Simulation summary

crystal, case, functional, remark, result
α-cristobalite SiO2(101) with 4.9 single silanols per nm², "reaction O-H* + ZrBr4 → O-ZrBr3* + HBr (first ligand exchange), 1.63 nm² cell", transition-state theory on rev-vdW-DF2//r2SCAN+rVV10, r2SCAN+rVV10 missed its lab check on barriers, "log10 of the rate of crossing the barrier in s⁻¹ (from the gas at 1 Torr, per free site, 100 °C) 3.3; log10 of the rate of crossing the barrier in s⁻¹ (from the gas at 1 Torr, per free site, 200 °C) 2.4; log10 of the rate of crossing the barrier in s⁻¹ (from the gas at 1 Torr, per free site, 300 °C) 1.9; log10 of the rate of crossing the barrier in s⁻¹ (from the gas at 1 Torr, per free site, 400 °C) 1.6; log10 of the rate constant of crossing the barrier in s⁻¹ (from the adsorbed state, 100 °C) 5.1; log10 of the rate constant of crossing the barrier in s⁻¹ (from the adsorbed state, 200 °C) 6.7"
Cl/Ge(110), "reaction SiH4(g) + Cl* → SiH3* + HCl(g) (exchange with a surface group; the two bonds swap partners) at a surface Ge atom, 1.36 nm² slab cell", transition-state theory on ωB97M-V//r2SCAN+rVV10, not checked against measurements; includes the strain of a crowded layer, "log10 of the rate of crossing the barrier in s⁻¹ (from the gas at 1 Torr, per free site, 300 °C) -20.5; log10 of the rate of crossing the barrier in s⁻¹ (from the gas at 1 Torr, per free site, 400 °C) -17.0; log10 of the rate of crossing the barrier in s⁻¹ (from the gas at 1 Torr, per free site, 500 °C) -14.4; log10 of the rate constant of crossing the barrier in s⁻¹ (from the adsorbed state, 300 °C) -13.9; log10 of the rate constant of crossing the barrier in s⁻¹ (from the adsorbed state, 400 °C) -10.3"